GGA-PBE run on BiSbO4 in Cmmm, +2.4% uniaxial strain along [001] finished: a-axis length = 7.131 angstrom, b = 7.391 angstrom, lattice parameter c = 3.389 angstrom, crystallographic density D_x = 7.340 g/cm³, mean NN distance = 2.080 angstrom, minimum first-shell coordination distance d_min of Sb = 1.968 angstrom
GGA-PBEsol run on lead gallium telluride PbGa2Te4 in I-4m2 finished: formation energy per atom = -0.05 eV per atom
LDA run on W3MoO12 in P4/mmm, -2% uniaxial strain along [100] (remark: doubtful: the gap is so narrow that the bands may be crossed or inverted) finished: theoretical bandgap energy = 0.03 eV
revPBE run on hafnium tungsten telluride HfWTe8 in P422, -2.25% (001) biaxial strain finished: DOS within ~0.2 eV of E_F = 0.280 states/eV per atom